First-principles data

| compound | symmetry | theory | remark | result |
|---|---|---|---|---|
| MnTiVSe2S2 | Cm, no. 8 | r2SCAN and PBEsol+U | signs depend on the cell's orientation | piezoelectric strain coefficient (d31) 0.0 pC/N; piezoelectric strain coefficient (d32) 1.7 pC/N; piezoelectric strain coefficient (d33) -3.6 pC/N; piezoelectric strain coefficient (d35) -5.5 pC/N |
| ZrTi2O6 | P1, no. 1 | r²SCAN | signs depend on the cell's orientation | piezoelectric strain coefficient (d21) -0.1 pC/N; piezoelectric strain coefficient (d22) 0.2 pC/N; piezoelectric strain coefficient (d23) -0.1 pC/N; piezoelectric strain coefficient (d24) 1.2 pC/N; piezoelectric strain coefficient (d25) 3.0 pC/N; piezoelectric strain coefficient (d26) -3.7 pC/N |
| KSbP2Se6 | P2_1, no. 4 | r2SCAN+rVV10 and r2SCAN | signs depend on the cell's orientation | piezoelectric strain coefficient (d14) 7.7 pC/N; piezoelectric strain coefficient (d16) -18.9 pC/N; piezoelectric strain coefficient (d21) -2.1 pC/N; piezoelectric strain coefficient (d22) -19.9 pC/N; piezoelectric strain coefficient (d23) 5.5 pC/N; piezoelectric strain coefficient (d25) 2.3 pC/N |